Calculated properties

At the vdW-DF-cx level, BaSr₂Zn (1 1 0) (space group P4mm, no. 99) (8.5 Å thick) shows a workfunction of 1.01 eV.
At the PBEsol level, MgSc₃In₂ (10-10) (space group P-3m1, no. 164) (8.6 Å thick) shows a workfunction of 3.69 eV.
According to HISS, the (110) surface of Sc4WRu5 (space group P4/mmm) (4.4 Å film) has a workfunction of 3.92 eV.
According to vdW-DF-C09, the (110) surface of RhPt5Pd4 (space group P4/mmm) (3.9 Å film) has a workfunction of 5.46 eV.